Simulation summary

[HSE] Cs7RbAs2I2 (Pm) (remark: doubtful: it includes the strain energy of another functional's geometry): energy of mixing from Cs4AsI and Rb4AsI in the R-3m structure = -2.450 meV/atom